PrGa₂ (P6/mmm, #191) was studied in r2SCAN, where its nearest neighbours (Ga–Ga) equals 2.46 Å and its nearest neighbours (Pr–Ga) equals 3.29 Å.